Computed values

Crystal  Case  Method  Remark  Smallest bonded Co–Si distance [Å]  d_max(Co–Si) [Å]  Length of the Co-W bond to the adsorbed species [Å]
CoSi₂(111) without adsorbates, its outer trilayer consisting of one Co plane between two Si planes  surface Co atom (bonded to 7 Si, and to W of the adsorbate; 0.4 Å below the adsorbate-free surface's top heavy atom) beside intact adsorbed WCl5, surface concentration Γ = 0.91 nm⁻²  r2SCAN+rVV10  may be in another magnetic state; at best metastable, as a reacted form is lower  2.24  2.47  2.44